{"compound": "ZrTiSnS6", "space_group": "P3m1", "method": "HSE", "remark": "doubtful: it includes the strain energy of another functional's geometry", "formation enthalpy [eV per atom]": -1.2}
{"compound": "MgIn₅O₈", "space_group": "F4̄3m", "method": "r²SCAN", "formation enthalpy [eV per atom]": -1.9}
{"compound": "Hg₄Cd₂SeTe₅", "space_group": "Cm", "method": "GGA-PBEsol", "formation enthalpy [eV per atom]": -0.2}
{"compound": "Sr4MgZn3Ge4", "space_group": "C2/c", "method": "GGA-PBEsol", "formation enthalpy [eV per atom]": -0.5}
{"compound": "rhombohedral perovskite LaNiO₃", "method": "RPA@r2SCAN", "formation enthalpy [eV per atom]": -2.4}
{"compound": "tantalum(IV) carbide", "space_group": "P6₃/mmc", "method": "LDA", "formation enthalpy [eV per atom]": -0.5, "observed": "TaC (cubic face-centered, Fm-3m): formation enthalpy -34 kcal/mol"}
{"compound": "Hf2WS4Se2", "space_group": "Cm", "method": "r2SCAN+D3(BJ)", "remark": "doubtful: it includes the strain energy of another functional's geometry", "formation enthalpy [eV per atom]": -1.3}
{"compound": "C₁₄H₁₈Ag₂Cl₄N₂", "space_group": "C2/m", "method": "PBEsol+D3(BJ)", "remark": "doubtful: it includes the strain energy of another functional's geometry", "formation enthalpy [eV per atom]": -0.1}